First-principles data

product state of O-H* + Ru(C6H6)(chd) → O-Ru(C6H6)(chd·H)* on a-Al2O3 at 7.2 OH nm⁻², reaction Ru(C6H6)(chd·H)* + H2 → RuH(C6H6)* + chd·H2, 1.11 nm² cell, gas at 10 Pa by transition-state theory on rev-vdW-DF2//r2SCAN+rVV10 (remark: not checked against measurements; a higher saddle may lie on the way; a lower path may exist; one patch of a glass that a learned potential made; the slab has a lower form) => log10 of the rate constant of the reaction from the adsorbed state in s⁻¹ (250 °C) 3.7